DFT results

formula & space group & theory & remark & ΔH$_{mix}$ relative to BaCdAs$_2$O$_7$ (P-1) and SrCdAs$_2$O$_7$ (P-1) [meV atom⁻¹] \\
\hline
BaSrCd$_2$As$_4$O$_{14}$ & P1 & r2SCAN & doubtful: it includes the strain energy of another functional's geometry & 4.398 \\